r²SCAN+rVV10 predicts that CoAl2Se4 [P-3m1] has a cohesive energy of 4.07 eV/atom.

r²SCAN predicts that ZrCoPd2 [Pm, monoclinic] has a cohesive energy of 5.21 eV/atom and a states at Fermi level of 0.44 per eV per atom.

r²SCAN predicts that Be2GaAl5Si2N10 [P2_1, monoclinic] has a cohesive energy of 5.69 eV/atom.

r²SCAN gives Be2AlGe2N5 [P21] a cohesive energy of 5.22 eV/atom.

r²SCAN predicts that Zn2V2O7 [P-1, triclinic] has a cohesive energy of 5.13 eV/atom.

r²SCAN gives NiAl3Ge [R3m, rhombohedral] a cohesive energy of 4.08 eV/atom and a states at Fermi level of 0.261 per eV per atom.

r²SCAN predicts that ZnBe3P2N6 [P1, triclinic] has a cohesive energy of 4.99 eV/atom.

r²SCAN+rVV10 predicts that ZrSnSiO6 [C2/m] has a cohesive energy of 6.42 eV/atom.